DFT results

## Hf3Nb3CrN7 in Cm, +1.5% biaxial strain in the (010) plane
SCAN results
N(E) within ~0.4 eV of EF: 0.251 states/eV per atom
total energy per atom referenced to zero strain: 7.595 meV/atom
mean in-plane stress (negative in compression): 7.039 GPa

## Ru2PtNiGe4 in Pm, ε_[100] = -1%, uniaxial
AM05 results
N(E) within ~0.4 eV of EF: 0.445 states/eV per atom

## LuBa2Cu3O6 in P4/mmm, biaxial ε∥ = +2%, (110) plane
DFT-LDA results
N(E) within ~0.4 eV of EF: 0.414 states/eV per atom

## In3Li5O4 in C2/m
DFT (PBE) results
N(E) within ~0.4 eV of EF: 0.185 states/eV per atom